First-principles data

compound	system	theory	ionisation energy [eV]
ZrTi3Se8	2D sheet	DFT (r2SCAN)	5.47